With r2SCAN with HSE06 band edges, we obtain for Pr on Tb's site in TbSF (space group P4/nmm) a number of unpaired electrons outside 4f shells in charge state +1 of 1 and a number of unpaired electrons outside 4f shells in charge state 0 of 0.00.

With r2SCAN with HSE06 band edges, we obtain for an O vacancy (VO) in ZnInGaO₄ (zinc indium gallium oxide) (space group Cmcm) (Wyckoff site 8g, x = 0.24, y = 0.51, z = 0.25, growth conditions minimizing the defect's E_form) a formation energy E_f of the defect with charge +2 for a Fermi level at the top of the valence band of -2.52 eV.